Calculated properties

Calculations on an isolated slab with 6 metal-atom layers built from bulk ferroelectric Pca21 ZrO2 in the (001) orientation (1 N on O sites at the positive face and as many added H⁺ at the negative face per 27 Å² cell, polar c axis) with PBEsol on r2SCAN+rVV10 geometries (remark: not checked against measurements) yield a surface formation energy (mean of both faces, relative to the crystal and free NH3 and H2O at 0 K) of 2.11 J m-2, an E − E_ref (ref.: bulk monoclinic P21/c with isolated NH3 and H2O at 0 K) of 638.9 meV per cation and a relative energy of the parent bulk polymorph, referenced to bulk monoclinic P21/c of 52.3 meV per cation.